Task: estimate the r2SCAN result for a-HfO2 with a crystalline HfWN2 overlayer, with 7 O/nm² at the interface (remark: a learned potential made the glass).
Answer: vacuum work function of the electrode cleaved from the insulator 5.686 eV

Q: What does r2SCAN give for a-HfO2 with a crystalline Hf3TaN4 overlayer, with 4.5 O/nm² at the interface (remark: a learned potential made the glass)?
A: The vacuum work function of the electrode cleaved from the insulator is 5.659 eV.

Q: What does r2SCAN give for a-HfO2 with a Pb3Ta overlayer (remark: a learned potential made the glass)?
A: The vacuum work function of the electrode cleaved from the insulator is 3.871 eV and the unrelaxed W_sep is 0.354 J/m^2.

Task: estimate the r2SCAN result for a-Al2O3 with a largely disordered Al overlayer, with 7 O/nm² at the interface (remark: a learned potential made the glass).
Answer: vacuum work function of the electrode cleaved from the insulator 4.418 eV

Task: estimate the r2SCAN result for a-HfSiO4 with a largely disordered Al3Hf overlayer, with 7 O/nm² at the interface (remark: a learned potential made the glass).
Answer: vacuum work function of the electrode cleaved from the insulator 4.092 eV

Task: estimate the r2SCAN result for a-Al2O3 with a Rh3Nb overlayer (remark: a learned potential made the glass).
Answer: vacuum work function of the electrode cleaved from the insulator 4.360 eV and unrelaxed W_sep 1.794 J/m^2

Q: What does r2SCAN give for a-ZrO2 with a HfLu overlayer (remark: a learned potential made the glass)?
A: The vacuum work function of the electrode cleaved from the insulator is 3.231 eV and the unrelaxed W_sep is 4.324 J/m^2.

Q: What does r2SCAN give for a-HfO2 with a largely disordered ZnZr overlayer, with 4.5 O/nm² at the interface (remark: a learned potential made the glass)?
A: The vacuum work function of the electrode cleaved from the insulator is 4.007 eV.

Q: What does r2SCAN give for crystalline Nb3Ir on amorphous HfO2 with 4.5 O/nm² between them (remark: a learned potential made the glass)?
A: The vacuum work function of the electrode cleaved from the insulator is 4.994 eV and the unrelaxed W_sep is 3.877 J/m^2.

Task: estimate the r2SCAN result for crystalline NbTa on amorphous ZrO2 (remark: a learned potential made the glass).
Answer: vacuum work function of the electrode cleaved from the insulator 3.854 eV and unrelaxed W_sep 3.398 J/m^2

Task: estimate the r2SCAN result for Y3Zr on amorphous ZrO2 (remark: a learned potential made the glass).
Answer: vacuum work function of the electrode cleaved from the insulator 3.102 eV

Task: estimate the r2SCAN result for SbSr on amorphous HfO2 (remark: a learned potential made the glass).
Answer: vacuum work function of the electrode cleaved from the insulator 2.742 eV and unrelaxed W_sep 1.978 J/m^2

Q: What does r2SCAN give for largely disordered Ni3Zr on amorphous HfO2 with 7 O/nm² between them (remark: a learned potential made the glass)?
A: The vacuum work function of the electrode cleaved from the insulator is 4.195 eV.

Task: estimate the r2SCAN result for a-ZrO2 with a crystalline WC overlayer, with 7 O/nm² at the interface (remark: a learned potential made the glass).
Answer: vacuum work function of the electrode cleaved from the insulator 5.598 eV

Q: What does r2SCAN give for crystalline Ti3MoC4 on amorphous ZrO2 (remark: a learned potential made the glass)?
A: The vacuum work function of the electrode cleaved from the insulator is 3.752 eV and the unrelaxed W_sep is 1.507 J/m^2.

Q: What does r2SCAN give for Hf3Sb on amorphous ZrO2 (remark: a learned potential made the glass)?
A: The vacuum work function of the electrode cleaved from the insulator is 3.514 eV and the unrelaxed W_sep is 2.824 J/m^2.

Task: estimate the r2SCAN result for a-HfSiO4 with an AlNi overlayer (remark: a learned potential made the glass).
Answer: vacuum work function of the electrode cleaved from the insulator 4.289 eV and unrelaxed W_sep 1.181 J/m^2

Q: What does r2SCAN give for crystalline Zr3NbC4 on amorphous Al2O3 with 2 O/nm² between them (remark: a learned potential made the glass)?
A: The vacuum work function of the electrode cleaved from the insulator is 4.451 eV and the unrelaxed W_sep is 3.124 J/m^2.

Q: What does r2SCAN give for a-ZrO2 with a Lu3W overlayer (remark: a learned potential made the glass)?
A: The vacuum work function of the electrode cleaved from the insulator is 3.174 eV and the unrelaxed W_sep is 4.445 J/m^2.

Q: What does r2SCAN give for a-HfO2 with a crystalline MoRe overlayer, with 2 O/nm² at the interface (remark: a learned potential made the glass)?
A: The vacuum work function of the electrode cleaved from the insulator is 5.171 eV and the unrelaxed W_sep is 3.676 J/m^2.

Task: estimate the r2SCAN result for largely disordered Hf3Pt on amorphous Al2O3 (remark: a learned potential made the glass).
Answer: vacuum work function of the electrode cleaved from the insulator 3.655 eV and unrelaxed W_sep 4.198 J/m^2

Q: What does r2SCAN give for crystalline MoNi on amorphous HfO2 with 2 O/nm² between them (remark: a learned potential made the glass)?
A: The vacuum work function of the electrode cleaved from the insulator is 4.784 eV and the unrelaxed W_sep is 2.902 J/m^2.

Q: What does r2SCAN give for a-ZrO2 with a crystalline Nb3TaC4 overlayer (remark: a learned potential made the glass)?
A: The vacuum work function of the electrode cleaved from the insulator is 3.585 eV and the unrelaxed W_sep is 1.993 J/m^2.

Task: estimate the r2SCAN result for crystalline V3TiN4 on amorphous ZrO2 (remark: a learned potential made the glass).
Answer: vacuum work function of the electrode cleaved from the insulator 3.110 eV and unrelaxed W_sep 1.990 J/m^2